{"compound": "ZnPbSSe", "space_group": "No. 160", "method": "LDA", "directionally averaged hole effective mass (harmonic mean) [m_e]": 1.200}
{"compound": "strontium indium vanadium oxide (Sr2InVO6)", "space_group": "No. 225", "system": "sheared by +2.25% between the [110] and [001] axes", "method": "PBEsol", "directionally averaged hole effective mass (harmonic mean) [m_e]": 1.220, "strain energy [meV per atom]": 1.291, "τ [GPa]": 1.458}
{"compound": "sodium lithium tantalum oxide (NaLiTa2O6)", "space_group": "No. 146", "method": "PBEsol", "directionally averaged hole effective mass (harmonic mean) [m_e]": 2.323, "Voigt–Reuss–Hill shear modulus [GPa]": 81.83, "E_Hill [GPa]": 200.4, "second-order elastic constant C11 [GPa]": 228.5, "second-order elastic constant C12 [GPa]": 45.75}
{"compound": "GeSi3O8", "space_group": "No. 12", "system": "-1% equibiaxial strain in (100)", "method": "revPBE+D3(BJ)", "directionally averaged hole effective mass (harmonic mean) [m_e]": 1.282}
{"compound": "magnesium cadmium zinc telluride (MgCdZn2Te4)", "space_group": "No. 8", "system": "+1.5% equibiaxial strain in (001)", "method": "PBE", "directionally averaged hole effective mass (harmonic mean) [m_e]": 0.218, "strain energy [meV per atom]": 2.360, "mean in-plane normal stress in the tension-positive convention [GPa]": 0.834}
{"compound": "GeBi2Te4", "system": "sheet, uniaxial ε = +1% along the shortest lattice translation", "method": "SCAN", "directionally averaged hole effective mass (harmonic mean) [m_e]": 0.487}
{"compound": "YAlO3", "space_group": "I4/mcm", "method": "r2SCAN", "remark": "doubtful", "directionally averaged hole effective mass (harmonic mean) [m_e]": 1.917}
{"compound": "cadmium mercury zinc telluride (CdHgZn3Te5)", "space_group": "No. 8", "system": "uniaxial strain ε = +2% along [001]", "method": "PBE+D4", "directionally averaged hole effective mass (harmonic mean) [m_e]": 0.114, "strain energy [meV per atom]": 1.248, "uniaxial normal stress (compression negative) [GPa]": 0.653}